Compound, Space group, Theory, Remark, Highest phonon wavenumber at q = 0 (without LO–TO splitting) [1/cm]
TiMo, Cmmm, DFT-LDA, without LO-TO splitting, 240
AuAgAl, R3m, PET-OMAD-S (machine-learned potential), without LO-TO splitting, 299
LaSc2S4Br, P4/mmm, r²SCAN, without LO-TO splitting, 308
tetragonal GaAl₆BP₈, P4̄2m, PET-OMAD-S (machine-learned potential), without LO-TO splitting, 595